Calculated properties

Sr2PtZn (No. 160) by PET-OMat-S (machine-learned potential) -> lowest optical phonon at the zone centre (negative if imaginary) 81.43 cm⁻¹
FeRhPt4 (No. 38), cell parameters taken from FeRhNi4 by MACE-MPA-0 (machine-learned potential) -> lowest optical phonon at the zone centre (negative if imaginary) 143.7 cm⁻¹
NaAsSe2 (R-3m) by PET-OMat-S (machine-learned potential) -> lowest optical phonon at the zone centre (negative if imaginary) 61.62 cm⁻¹
ordered MnIn0.5Al0.5 (No. 123) by HSE06 (remark: doubtful) -> lowest optical phonon at the zone centre (negative if imaginary) 90.12 cm⁻¹